Within r2SCAN, the BAs (001)–Nb interface is found to have an energy per unit interface area of 0.161 J/m^2. Within r2SCAN+rVV10 with HSE06 band edges, Fm-3m Pt(110) on R-3m NaInSe2(10-14) (remark: this method failed a lab check: a barrier's change between two metals on one substrate) is found to have a Schottky barrier height for electrons of 0.0809 eV and a Schottky barrier height for holes of 1.70 eV. Within r2SCAN+rVV10 with HSE06 band edges, Pmn21 TaIrTe4(001) on P63cm GdInO3(11-20) (remark: this method failed a lab check: a barrier's change between two metals on one substrate; 4f levels left out) is found to have a Schottky barrier height for electrons of 1.54 eV and a Schottky barrier height for holes of 2.00 eV. a MgTe (11$\bar{2}$0) [P6$_{3}$mc]/LiTa$_{3}$O$_{8}$ (110) [C2/c] junction was studied in r2SCAN+rVV10 with HSE06 band edges, where its VBM of MgTe relative to LiTa$_{3}$O$_{8}$ equals 3.01 eV and its CBM of MgTe relative to LiTa$_{3}$O$_{8}$ equals 1.22 eV. Within r2SCAN+rVV10, 2L-Ta$_{2}$Te is found to have a normal stiffness of 64.7 GPa/nm, a shear stiffness K$_{s}$ of 10.3 GPa/nm and an interlayer distance between facing atomic planes of 3.25 Å. the BaTiSi$_{3}$O$_{9}$ (0001) [P$\bar{6}$c2]/La$_{2}$O$_{3}$ (0001) [P$\bar{3}$m1] interface was studied in r2SCAN+rVV10, where its W$_{sep}$ equals 3.16 J/m^2, its minimum distance across the interface d$_{min}$ equals 1.60 Å and its interface dipole (ID) equals 0.485 eV. I41/amd Sn(100) on P-4m2 CdZnTe2(100) [zincblende (110)] was studied in r2SCAN+rVV10, where its minimum distance across the interface d$_{min}$ equals 2.88 Å and its interface dipole (ID) equals -0.547 eV. Within DD-RSH-CAM with spin-orbit coupling, zinc succinate (space group C2/c) is found to have a theoretical bandgap difference (lowest direct − fundamental, DD-RSH-CAM) of 0.03 eV. a SrZrO$_{3}$ (010) [Pnma]/Ga$_{2}$AsP (100) [P$\bar{4}$m2] [zincblende (110)] junction was studied in r2SCAN+rVV10 with HSE06 band edges, where its VBM of SrZrO$_{3}$ relative to Ga$_{2}$AsP equals -2.87 eV and its CBM of SrZrO$_{3}$ relative to Ga$_{2}$AsP equals 0.669 eV. 2L-BiSe$_{2}$ was studied in r2SCAN+rVV10 (remark: this method failed a lab check: work of separation), where its work of separation W$_{sep}$ equals 0.344 J/m^2. Within HSE06 + SOC, Ge/Si0.65625Ge0.34375 on Si0.3125Ge0.6875(001) is found to have a CBM of Si$_{0.65625}$Ge$_{0.34375}$ relative to Ge of -0.421 eV, a VBM of Ge relative to Si$_{0.65625}$Ge$_{0.34375}$ of 0.519 eV, a theoretical E$_{g}$(Ge) of 0.699 eV and a theoretical E$_{g}$(Si$_{0.65625}$Ge$_{0.34375}$) of 0.798 eV. Within r2SCAN+rVV10 with HSE06 band edges, a TiS$_{3}$ (101) [P2$_{1}$/m]/InPO$_{4}$ (010) [Cmcm] junction is found to have a VBM of TiS$_{3}$ relative to InPO$_{4}$ of 2.70 eV and a CBM of TiS$_{3}$ relative to InPO$_{4}$ of -0.747 eV.